DFT results

| crystal | system | functional | remark | result |
|---|---|---|---|---|
| β-Si3N4(0001) with 6.0 NH2 and 6.0 NH per nm² | reaction N-H* + Si2H6 → N-SiH2(SiH3)* + H2 (first ligand exchange), 1.50 nm² cell | r²SCAN+rVV10 | - | ZPVE correction to ΔE‡ referenced to the adsorbed reactants -0.14 eV; zero-point energy of the transition state relative to that of the isolated reactants -0.10 eV; ZPE correction to the pre-reaction adsorption energy 0.04 eV; ZPE(separated products) − ZPE(separated reactants) -0.18 eV |
| H/GaN(0001), with the reaction site excluded from the H coverage | reaction H2O(g) + C2H5* → OH* + C2H6(g) (exchange with a surface group; the molecule's H atom bonds to the surface group's C atom, and the rest of the molecule stays on the surface) at a surface Ga atom, 3/4 ML H, with an H-terminated Ga neighbour, 1.05 nm² supercell | r²SCAN+rVV10 | - | zero-point vibrational contribution to the activation energy out of the adsorbed precursor state -0.12 eV; ΔZPE of the transition state relative to the separated reactants -0.01 eV; ZPE correction to the adsorption energy of the unreacted adsorbed state 0.11 eV; change in zero-point energy from the separated reactants to the separated products 0.04 eV |
| β-Ga2O3(010), hydroxylated, terminal OH 5.8 nm⁻², bridging OH 5.8 nm⁻² | reaction OH* + tBuOH → OtBu* + H2O (surface group's replacement), surface cell area 1.37 nm² | r²SCAN+rVV10 | - | zero-point vibrational contribution to the activation energy out of the adsorbed precursor state -0.09 eV; ΔZPE of the transition state relative to the separated reactants -0.08 eV; ZPE correction to the adsorption energy of the unreacted adsorbed state 0.01 eV; change in zero-point energy from the separated reactants to the separated products -0.11 eV |
| silicon (100)-(2×1) surface, dimer dangling bonds each saturated by one H | reaction Si-H* + NiCp2 → Si-Ni(C5H5)* + CpH (ligand exchange on a hydrogen-ended surface), surface cell area 1.18 nm² | r²SCAN+rVV10 | its electronic state is in doubt | zero-point vibrational contribution to the activation energy out of the adsorbed precursor state -0.02 eV; ΔZPE of the transition state relative to the separated reactants -0.01 eV |
| fivefold-coordinated site on GaF3(01-12) | ligand transfer F* + B(CH3)3 → CH3* + BF(CH3)2, which hands CH3 to a top Ga atom (originally bonded to 5 F), surface unit cell of 2.01 nm² | r²SCAN+rVV10 | - | ZPE correction to E_a (from the adsorbed state) -0.03 eV; zero-point correction to the apparent activation barrier, measured from the separated reactants 0.00 eV; ZPE correction to the adsorption energy before reaction 0.03 eV; ΔE_ZPE for the reaction, from isolated reactants to isolated products 0.01 eV |
| monoclinic HfO2(001) after amination, with 3.8 bridging NH2 and 3.8 bridging OH per nm² | etch step *Hf + *OH + HCl(g) + H2O(g) → *Hf-Cl + H2O(g) + H2O(g) (HCl turning OH into H2O, with H2O as the proton's relay), surface unit cell of 1.06 nm² | r²SCAN+rVV10 | the path doesn't form the gaseous product; the surface is metastable, as it has a lower form | ZPE correction to E_a (from the adsorbed state) -0.03 eV; zero-point correction to the apparent activation barrier, measured from the separated reactants 0.12 eV |
| hydroxylated anatase TiO2(001) surface with a terminal OH density of 4.7 nm⁻² | reaction O-H* + SiH2Cl2 → O-SiH2Cl* + HCl (first ligand exchange), surface cell area 1.28 nm² | r²SCAN+rVV10 | a more strongly bound state lies off this path; other bonds change too; the saddle covers only part of the step | zero-point vibrational contribution to the activation energy out of the adsorbed precursor state 0.01 eV |
| amorphous Al2O3 with no adsorbates or capping groups | etch step NF3(g) → 2 F (each on 1 Al) + NF (on 2 Al and 2 O), with the surface's Al-O formed, and Al-O parted (NF3 breaking its N-F bond), 1.11 nm² supercell | r²SCAN+rVV10 | one patch of a glass that a learned potential made | barrier ZPE correction (referenced to the adsorbed initial state) -0.03 eV; ZPE(TS) − ZPE(separated reactants) 0.01 eV; zero-point energy correction to the adsorption energy prior to reaction 0.05 eV; ΔE_ZPE for forming the product from the separated reactants 0.05 eV |